ZnInGaO4 (R3m), Ca on Ga's site, ordered model, charge -1; PBEsol (remark: its small supercell probably lowers the symmetry); on-site force constant of Ca along the softest direction 13.4 eV/Å²; intermediate principal value of the onsite force-constant tensor Φ_ii of the calcium atom 14.5 eV/Å²; on-site force constant of Ca along the stiffest direction 14.5 eV/Å²
w-aluminum nitride, Ca at the Al position, defect charge of -1; r2SCAN; on-site force constant of Ca along the softest direction 14.8 eV/Å²; intermediate principal value of the onsite force-constant tensor Φ_ii of the calcium atom 18.0 eV/Å²; on-site force constant of Ca along the stiffest direction 18.0 eV/Å²